{"compound": "monoclinic HfO2", "space_group": "P21/c", "system": "Co on Hf's site, charge +2, spin 3/2, about C1 symmetry, nucleus: Hf with 7 O at 2.02 to 2.30 Å, 3.85 Å from the atom with the most spin", "method": "HSE", "remark": "hardly checked against measurements for such a metal; a lower, rearranged state exists; the ground state is unsure; the isotropic part lacks core polarization", "principal ¹⁷⁷Hf hyperfine value (smallest in size) [MHz]": -8.53, "principal ¹⁷⁷Hf hyperfine value (middle in size) [MHz]": -9.14, "principal ¹⁷⁷Hf hyperfine value (largest in size) [MHz]": -9.86}